Simulation summary

According to GAM, Ca2InBi5 (I4/mmm) has an electronic density of states near the Fermi level (within about 0.4 eV) of 0.510 states/eV per atom.
According to DFT-r2SCAN, the neutral O self-interstitial (O_i) in ordered Cd0.125Zn0.875O (P3m1) (48-atom cell) has a largest host-atom relaxation distance of 0.720 Å.
According to DFT-r2SCAN, a (001)-oriented surface of LuBiO4 (P2/c) (5.4 Å film) has an electron affinity (EA) of 5.97 eV.
At the PET-OMat-S (machine-learned potential) level, TiMnSb (Pnma) (remark: without LO-TO splitting) shows a highest-frequency Γ mode without LO–TO splitting of 259 cm⁻¹.
According to r²SCAN+SOC, Ta9Zn2Pd25 (Cm) (close pair) (remark: doubtful: it includes the strain energy of another functional's geometry) has a defect–defect interaction energy (negative if attractive) of 0.476 eV.
At the DFT-r2SCAN level, a (001)-oriented surface of Zr2VMnGe2 (P-4m2) (21.2 Å film) (remark: doubtful) shows a work function φ of 3.21 eV.
At the DFT-PBEsol level, a (11-20)-oriented surface of Sc2CS (P63/mmc) (3.4 Å film) shows an E_surf of 1.43 J/m^2.
At the DFT-PBEsol level, Bi substituting for W in NbWMo6 (P4/mmm) (1 in 4) shows an electronic density of states near the Fermi level (within about 0.4 eV) of 0.557 states/eV per atom.
According to DFT (LDA), ScZrSnC (P-6m2) has an electronic density of states near the Fermi level (within about 0.2 eV) of 0.342 states/eV per atom.
According to DFT-HSE06, Cd6S5Se (C2) has a calculated width of the largest electronic gap close to E_F of 1.973 eV and a calculated HOMO-LUMO energy gap ΔE_HL of 1.973 eV.
At the DFT-PBEsol level, P at the C position (PC) (site 2 of 8) in Hf3Ta4NbC8 (Cm) (1 in 24) shows a substitution energy of 1.09 eV.
According to DFT (LDA), Ga6S6Te2Se (C2/m) has an electronic density of states near the Fermi level (within about 0.4 eV) of 0.253 states/eV per atom.
At the DFT-r2SCAN level, CuAg3Hg2Si2Se4Te4 (C2) shows a median of the optical transition energies of 3.648 eV and a ΔH_mix relative to Cu2HgSiSe2Te2 (Aem2) and Ag2HgSiSe2Te2 (Aem2) of -7.501 meV/atom.
According to MS-PBEl, MnNiS4 (C2/m) has a total magnetic moment per atom of 0.47 μB/atom.
At the DFT-HSE06 level, a neutral In vacancy (VIn) (site 1 of 2) in Sc3In2AlN6 (Pmm2) (48-atom cell) (remark: doubtful: the moment doesn't fit the electron count, so bands are partly filled on this k-mesh) shows a calculated width of the largest electronic gap close to E_F of 2.000 eV, a calculated HOMO-LUMO energy gap ΔE_HL of 0.000 eV, a net magnetic moment of the simulation cell (spin only) of 2 μB and a maximum atom-resolved spin moment of 0.261 μB.
According to DFT-r2SCAN, GaAlSTe2 (Cc) has a bulk modulus of 27 GPa.